Computed values

According to r2SCAN, Ga4Sr3Zn4 (space group Immm) has a shear modulus of 31 GPa and a Young's modulus of 76 GPa. At the r2SCAN level, C2GaZr3 (space group P6_3/mmc) shows a shear modulus of 113 GPa and a Young's modulus of 272 GPa. According to r2SCAN+rVV10, BiNbO6Ti (space group P1) has a shear modulus of 61 GPa and a Young's modulus of 157 GPa. According to r2SCAN, Co4Fe3Si (space group R-3m) has a shear modulus of 121 GPa and a Young's modulus of 304 GPa. According to PBEsol, La3TiO (space group Pm-3m) has a shear modulus of 35 GPa and a Young's modulus of 90 GPa. According to r2SCAN, Zr2RuRh (space group Fm-3m) has a shear modulus of 42 GPa and a Young's modulus of 116 GPa. At the r2SCAN level, Au3LaZn2 (space group Cmcm) shows a shear modulus of 15 GPa and a Young's modulus of 43 GPa. According to PBEsol, B2IrV2 (space group Pnnm) has a shear modulus of 153 GPa and a Young's modulus of 393 GPa. According to r2SCAN+rVV10, Ta6W (space group R-3) has a shear modulus of 77 GPa and a Young's modulus of 208 GPa. At the r2SCAN+rVV10 level, Na2VF5 (space group P21/c) shows a shear modulus of 23 GPa and a Young's modulus of 61 GPa. At the r2SCAN level, GeSi2Ti5 (space group Cmcm) shows a shear modulus of 99 GPa and a Young's modulus of 241 GPa. At the r2SCAN+U level, Gd2Mo2O7 (space group I4_1/a) shows a shear modulus of 89 GPa and a Young's modulus of 233 GPa.